Calculated properties

compound & case & functional & remark & log10(reaction probability per collision from the gas) at 300 °C, site blocking by the layer ignored \\
\hline
elementary step CH₃CH(CH₃)OH* → CH₃CH(CH₃)O* + H* on O-covered Ru(0001) with 9.8 preadsorbed O atoms per nm² & 1.02 nm² cell & harmonic transition-state theory on r²SCAN+rVV10//rev-vdW-DF2 & the same calculation in rev-vdW-DF2 missed its lab check on clean surfaces' barriers; any barrier to entering the layer is left out; may be too fast, as any rise to the separated fragments isn't counted & -2.7 \\